Calculated properties

1. C₆H₆O₆U (Pnnm): r²SCAN+rVV10 me* (DOS) 32 m₀, effective density of states in the conduction band at 300 K 4.5e+21 cm⁻³, spacing of the two lowest CBs 0.00 eV, mh* 4.5 m₀, density of states effective mass of holes 11 m₀, valence-band effective DOS at 300 K 8.6e+20 cm⁻³
2. ZrNi4 (C2/m): r2SCAN formation energy per atom -0.36 eV per atom
3. CoRhY₂ (Amm2): r2SCAN theoretical band gap 0.00 eV
4. Ti₄VZn (C2/m): r2SCAN Ti–V nearest-neighbor distance 2.73 Å, Ti–Zn nearest-neighbor distance 2.76 Å